Calculated properties

formula  space group  functional  result
trigonal silver fulminate (AgCNO)  R-3  r2SCAN meta-GGA  valence-band hole effective mass within the ab plane 11 m0; hole eff. mass (c direction) 2.5 m0
Li2Se3Si  Cmc2_1, #36  r2SCAN meta-GGA  hole eff. mass (c direction) 0.72 m0; m*h,a 1.5 m0; hole effective mass along [010] 3.1 m0
Co5O8Rh  R-3m, #166  r2SCAN+U  valence-band hole effective mass within the ab plane 8.8 m0; hole eff. mass (c direction) 3.1 m0
F5HgKRb2  Immm, #71  r2SCAN meta-GGA  m*h,a 0.58 m0; hole effective mass along [010] 16 m0
AgAsBa  I4_1md, #109  r2SCAN+rVV10  valence-band hole effective mass within the ab plane 0.59 m0; hole eff. mass (c direction) 0.75 m0
alpha-palladium(II) chloride  Pnnm, #58  r2SCAN+rVV10  hole eff. mass (c direction) 1.7 m0; m*h,a 2.3 m0; hole effective mass along [010] 3.9 m0
La4O4Se2S  Amm2  r2SCAN meta-GGA  hole effective mass along [010] 0.58 m0; m*h,a 1.7 m0; hole eff. mass (c direction) 4.3 m0
ZnAl2SiO6  C2/c  r2SCAN meta-GGA  m* of holes at 9° from the a-axis 1.9 m0; hole effective mass along [010] 5.1 m0; hole effective mass mh* at 9° from the (001) normal 5.5 m0
AgBr4Na  P2_1/c, #14  r2SCAN+rVV10  effective hole mass along a direction tilted 5° from the c axis 1.4 m0; hole effective mass at 5° from the normal to the bc plane 5.0 m0; hole effective mass along [010] 5.5 m0
GaGeNRa2  P2_1/m, #11  r2SCAN+rVV10  hole effective mass along [010] 0.094 m0; effective hole mass along a direction tilted 2° from the c axis 1.2 m0; hole effective mass at 2° from the normal to the bc plane 23 m0
AsCs2KO4  P2_1/m, #11  r2SCAN meta-GGA  hole effective mass perpendicular to the ab plane 9.8 m0; hole effective mass along [010] 22 m0; m*h,a 47 m0
Na3AlP2  Ibam  r2SCAN meta-GGA  hole eff. mass (c direction) 0.80 m0; m*h,a 2.4 m0; hole effective mass along [010] 7.7 m0
BaO10Sm2Ti3  Cmcm, #63  r2SCAN meta-GGA  m*h,a 0.67 m0; hole eff. mass (c direction) 3.6 m0
O9Sc2V4  P2/c, #13  r2SCAN+U  hole mass along an axis tilted 2° from [10−1] 10 m0; hole effective mass at 21° from the normal to the bc plane 16 m0
CdCl6GeMg  P4_2nm, #102  r2SCAN+rVV10  valence-band hole effective mass within the ab plane 1.0 m0; hole eff. mass (c direction) 18 m0
CaO8SnV2  C2/m, #12  r2SCAN meta-GGA  hole effective mass along [010] 1.1 m0; hole mass along an axis tilted 13° from [10−1] 3.0 m0; hole effective mass along [101] 6.6 m0